Simulation summary

crystal & case & theory & remark & mean d(cation–NH$_{2}$) for NH$_{2}$ bonded to 1 cation on the face with lower E$_{vac}$ [Å] & average net Bader charge of NH$_{2}$ with 1 cation neighbor at the lower-vacuum-level surface [e] & ⟨d$_{M}$–O⟩ for μ_3-O at the lower-E$_{vac}$ surface [Å] & ⟨q$_{Bader}$⟩ of O bound to 3 cations at the lower-E$_{vac}$ surface [e] & ⟨d$_{M}$–O⟩ for μ_4-O at the lower-E$_{vac}$ surface [Å] & ⟨q$_{Bader}$⟩ of O bound to 4 cations at the lower-E$_{vac}$ surface [e] \\
\hline
a free-standing (001) film of 6 cation layers cut from β (C2/m) Ga2O3 & indexed on a 12.2 × 3.0 × 5.8 Å cell, 2×1 cell, with 2 NH3 taken up on each face per 37 Å² cell & r2SCAN+rVV10 & not checked against measurements; sensitive to the arrangement of H & 1.89 & -0.54 & 1.87 & -1.29 & 2.01 & -1.32 \\